DFT results

## tetragonal Pd₆LaCa [P4/mmm]
BEEF-vdW results
density ρ: 8.98 g/cm3
energy relative to competing phases: 5 meV per atom
D(EF): 0.52 per eV per atom

## triclinic Fe₁₅O₁₆ [P-1]
r2SCAN+U+rVV10 results
net spin moment: 0.00 μB per atom

## cubic Bi₆Sr₄O₁₉ [I23]
HSE06 results
calculated minimum direct band gap: 1.53 eV

## orthorhombic CrVB₈ [Pmmm], (111) face, spin polarization neglected
r2SCAN results
workfunction: 4.39 eV

## hexagonal Al₁₈GaAu₁₇S₃₆ [P-6m2]
B3LYP results
ΔEf: -0.92 eV atom⁻¹

## orthorhombic InAcO₃ [Pnma]
an optimally tuned hybrid (PBE-based) results
tuned amount of Fock exchange in the short range: 23.3 %
quadratic spread of the Wannier function used to tune the functional: 1.51 Å²

## orthorhombic CdGeN₂ (cadmium germanium nitride) [Pna2₁], chlorine interstitial
r2SCAN, against HSE06's band edges results
donor ionization energy ΔED from the conduction band edge: 0.20 eV
depth of the defect's deepest level from the nearer band edge: 0.20 eV

## orthorhombic In₂Ba₃As₄ [Pnnm]
HSEsol results
calculated band gap Eg: 0.70 eV